First-principles data

Compound	Case	Functional	Remark	Result
amorphous oxide with a metal composition of In:Ga:Zn = 2:1:1	Zn atom (bonded to 4 O; 3.72 Å from the defect) at an O vacancy (charge +2; the missing O was bonded to 2 In and 1 Ga; nearest metals In at 2.2 Å, Ga at 2.7 Å, Zn at 2.7 Å, In at 2.7 Å and Zn at 3.0 Å)	HSE06 on r2SCAN geometries	such values missed their lab check; a learned potential made the glass	electric quadrupole interaction constant C_Q(⁶⁷Zn) 19.7 MHz
amorphous In-Ga-Zn oxide (In:Ga:Zn = 1:3:2)	Zn atom (bonded to 5 O; 2.86 Å from the defect) at interstitial H (charge +1; as a hydroxyl; nearest metals Ga at 2.4 Å, Zn at 2.6 Å, In at 2.6 Å, Ga at 2.7 Å and Zn at 2.9 Å)	r²SCAN	such values missed their lab check; a learned potential made the glass	electric quadrupole interaction constant C_Q(⁶⁷Zn) 21.6 MHz; electric-field-gradient (EFG) asymmetry η 0.41
amorphous oxide with a metal composition of In:Ga:Zn = 5:1:3	Zn atom (bonded to 5 O at 1.99 to 2.14 Å), defect-free, quenched sample 3	r²SCAN	such values missed their lab check; a learned potential made the glass	electric quadrupole interaction constant C_Q(⁶⁷Zn) 16.8 MHz; electric-field-gradient (EFG) asymmetry η 0.36
amorphous InGaZnO4 generated with a cooling rate of 270 K/ps	Zn atom (bonded to 4 O; to 3 O without the defect; 3.89 Å from the defect) at interstitial H (charge -1; as H on metal; nearest metals Ga at 1.6 Å, Ga at 2.0 Å, In at 2.6 Å, Zn at 3.5 Å and Zn at 3.5 Å)	LAK on r2SCAN geometries	such values missed their lab check; a learned potential made the glass; usually not the lowest form at this charge; the sign means little, as η is near 1	electric quadrupole interaction constant C_Q(⁶⁷Zn) 30.2 MHz
amorphous In-Ga-Zn oxide (In:Ga:Zn = 5:1:6)	Zn atom (bonded to 4 O; to 5 O without the defect; 3.66 Å from the defect) at an O vacancy holding one H (charge -1; as H on metal; the missing O was bonded to 1 In, 1 Ga and 2 Zn; nearest metals Zn at 1.9 Å, Ga at 1.9 Å, In at 2.2 Å, Zn at 2.3 Å and Zn at 3.4 Å)	HSE06 on r2SCAN geometries	such values missed their lab check; a learned potential made the glass; it may ionize in a larger cell; metals trap two of the electrons, and in HSE06 such forms are almost never as stable as charge +1	electric quadrupole interaction constant C_Q(⁶⁷Zn) 16.8 MHz
amorphous Ga-Zn oxide (Ga:Zn = 5:1)	Zn atom (bonded to 5 O; 3.57 Å from the defect) at interstitial H (charge -1; as H on metal; nearest metals Ga at 1.6 Å, Ga at 2.5 Å, Ga at 2.8 Å, Ga at 3.0 Å and Ga at 3.3 Å)	HSE06 on r2SCAN geometries	such values missed their lab check; a learned potential made the glass; usually not the lowest form at this charge	electric quadrupole interaction constant C_Q(⁶⁷Zn) -8.8 MHz
amorphous oxide with a metal composition of In:Ga:Zn = 1:1:4	Zn atom (neighbours O at 1.93, 1.94 and 2.12 Å; H at 1.64 Å; nearest metal Zn at 2.90 Å; 1.64 Å from the defect) at an O vacancy holding one H (charge +1; as H on metal; the missing O was bonded to 4 Zn; nearest metals Zn at 2.1 Å, Zn at 2.3 Å, Zn at 2.4 Å, Zn at 2.6 Å and Zn at 3.3 Å)	r²SCAN	such values missed their lab check; a learned potential made the glass; includes a lasting rearrangement of the glass	electric quadrupole interaction constant C_Q(⁶⁷Zn) 21.9 MHz; electric-field-gradient (EFG) asymmetry η 0.55
amorphous In-Zn mixed oxide with a molar In-to-Zn ratio of 1:1	Zn atom (bonded to 4 O at 1.93 to 2.07 Å), defect-free, quenched sample 3	LAK on r2SCAN geometries	such values missed their lab check; a learned potential made the glass	electric quadrupole interaction constant C_Q(⁶⁷Zn) 15.6 MHz